Calculated properties

r2SCAN run on Ti5Si2Te2 (space group Cmce, orthorhombic) finished: average volume per atom = 17.6 Å^3/atom
r2SCAN+rVV10 run on SrLaCuSeS2 (space group Cmcm) finished: band gap pressure coefficient = 3.7 meV/GPa, calculated band gap volume deformation potential = -0.18 eV, calculated a_V (lowest direct gap) = -0.62 eV, bulk modulus of elasticity = 48.0 GPa
r2SCAN+SOC run on Cs2MgSnBr6 (space group Fm-3m, cubic) finished: valence-band spin-splitting energy = 0.00 meV, valence-band spin-splitting strength α_v = 0.00 eV Å, SOC-induced conduction-band spin splitting = 0.00 meV, conduction band spin splitting parameter α_c = 0.00 eV Å
r2SCAN run on Zr2FeIr2CuAl2 (space group P-4m2, tetragonal) finished: absolute value of the spin moment μ_S at the Fe site (SOC included) = 2.32 μ_B